low quartz (silica), (S_O + C_Si) complex, charge -1, spin 1/2, about C1 symmetry, nucleus: Si with 4 O at 1.61 to 1.63 Å, 2.62 Å from the atom with the most spin / PBEsol on HSE06 geometries (remark: a lower, rearranged state exists) / spin-up minus spin-down electron count in the atom's Voronoi cell 0.007 electrons
ferroelectric orthorhombic hafnium oxide, (C_O + C_O) complex, charge +1, spin 1/2, on the O site with 4 Hf at a mean 2.18 Å and the O site with 4 Hf at a mean 2.18 Å, about C1 symmetry, nucleus: C with 1 C at 1.31 Å and 4 Hf at 2.26 to 2.86 Å, part of the defect, 1.31 Å from the atom with the most spin / r2SCAN on HSE06 geometries (remark: the electron may be partly the host's own) / spin-up minus spin-down electron count in the atom's Voronoi cell 0.234 electrons
3C-SiC (F-43m), P on Si's site next to a vacancy of Si, 3C polytype, charge -1, spin 1, about Cs symmetry, nucleus: C with 3 Si at 1.82 to 1.83 Å, with the most spin, mean of 2 alike / r2SCAN on HSE06 geometries / spin-up minus spin-down electron count in the atom's Voronoi cell 0.543 electrons
HZO (Pc, No. 7), Co_Hf, polar orthorhombic phase, Hf and Zr in alternate (001) planes, charge +1, spin 1, about C1 symmetry, nucleus: Hf with 7 O at 2.01 to 2.55 Å, 4.09 Å from the atom with the most spin / HSE06 hybrid DFT (remark: a lower, rearranged state exists; the ground state is unsure) / spin-up minus spin-down electron count in the atom's Voronoi cell -0.006 electrons / integrated d spin density inside the atomic PAW sphere -0.005 electrons
hexagonal lanthanum oxide, Sc_La, charge -1, spin 1/2, about Cs symmetry, nucleus: La with 7 O at 2.39 to 2.84 Å, 3.75 Å from the atom with the most spin, mean of 2 alike / DD-PBE0 on HSE06 geometries (remark: the cell is far too small for this state) / spin-up minus spin-down electron count in the atom's Voronoi cell 0.092 electrons
diamond cubic Si (Fd-3m), Sb on Si's site next to Se on Si's site, charge 0, spin 1/2, about C3v symmetry, nucleus: Si with 4 Si at 2.36 Å, 5.8 Å from the atom with the most spin, mean of 6 alike / PBEsol on HSE06 geometries (remark: probably depends on the cell's size) / spin-up minus spin-down electron count in the atom's Voronoi cell 0.007 electrons
monoclinic zirconia (P2₁/c, No. 14), (Oᵢ + Ti_Zr) complex, charge +1, spin 1/2, about C1 symmetry, nucleus: O with 2 Zr at 2.06 to 2.08 Å and 1 Ti at 2.10 Å, 3.2 Å from the atom with the most spin / r2SCAN on HSE06 geometries / spin-up minus spin-down electron count in the atom's Voronoi cell 0.019 electrons
β-Ga2O3 (C2/m), Fe on Ga's site next to Li on Ga's site, charge +1, spin 3, on the Ga site with 4 O at a mean 1.84 Å and the Ga site with 6 O at a mean 2.00 Å, about C1 symmetry, nucleus: Ga with 4 O at 1.82 to 1.90 Å, 5.42 Å from the atom with the most spin / r2SCAN on HSE06 geometries / spin-up minus spin-down electron count in the atom's Voronoi cell -0.007 electrons
diamond-cubic Ge (Fd-3m), Nb on Ge's site, at the measured lattice, charge -1, spin 1, about Td symmetry, nucleus: Nb with 4 Ge at 2.53 Å, part of the defect and with the most spin / HSE06 hybrid DFT / spin-up minus spin-down electron count in the atom's Voronoi cell 1.630 electrons / local s-channel spin population (PAW-sphere projection) 0.017 electrons / integrated p spin density inside the atomic PAW sphere 0.006 electrons / integrated d spin density inside the atomic PAW sphere 1.282 electrons
sinoite (disilicon dinitride oxide), vanadium substituting for silicon, charge -2, spin 3/2, about C1 symmetry, nucleus: Si with 1 O at 1.64 Å and 3 N at 1.65 to 1.76 Å, 3.28 Å from the atom with the most spin / HSE06 hybrid DFT / spin-up minus spin-down electron count in the atom's Voronoi cell 0.012 electrons / local s-channel spin population (PAW-sphere projection) 0.005 electrons / integrated p spin density inside the atomic PAW sphere 0.005 electrons / integrated d spin density inside the atomic PAW sphere 0.002 electrons
β-Si3N4 (P63/m), Al on Si's site next to B on Si's site, charge -1, spin 1/2, about Cs symmetry, nucleus: Si with 4 N at 1.71 to 1.78 Å, 1.78 Å from the atom with the most spin / HSE06 hybrid DFT / spin-up minus spin-down electron count in the atom's Voronoi cell 0.006 electrons / local s-channel spin population (PAW-sphere projection) -0.003 electrons / integrated p spin density inside the atomic PAW sphere -0.006 electrons / integrated d spin density inside the atomic PAW sphere 0.007 electrons